formula; case; theory; remark; ΔG⦵ at 25 °C [kJ mol⁻¹]
aqueous conversion of [NbO(O2)(OH)(H2O)3] (distorted pentagonal bipyramidal, singlet, ligand bound by 2 O) to [Nb(O2)(OH)3(H2O)] (trigonal prismatic, singlet, ligand bound by 2 O); "balanced by liquid water; ligand, in any protonation state: peroxide"; r2SCAN-D4/SMD//B3LYP-D4 with no outer waters; not checked against measurements; -12.3